{"compound": "(101)-oriented α-cristobalite SiO₂ with 4.9 single surface silanol groups per square nanometer", "system": "etch step (*CH2)(*O)2SiF + CH3F(g) → (*CH2)(*O)SiF2 + *OCH3 (CH3F breaking the Si-O back bond; CH2 in place of one of the site's O neighbours), 1.63 nm² surface cell", "method": "transition-state theory on RPBE//r²SCAN+rVV10", "remark": "r2SCAN+rVV10 missed its lab check on barriers; a lower path may exist", "log₁₀[r(1 Torr, 25 °C)/s⁻¹] for reaction from the gas phase (r per free site)": -60.3, "log₁₀[r(1 Torr, 250 °C)/s⁻¹] for reaction from the gas phase (r per free site)": -33.8, "log₁₀[r(1 Torr, 600 °C)/s⁻¹] for reaction from the gas phase (r per free site)": -19.5}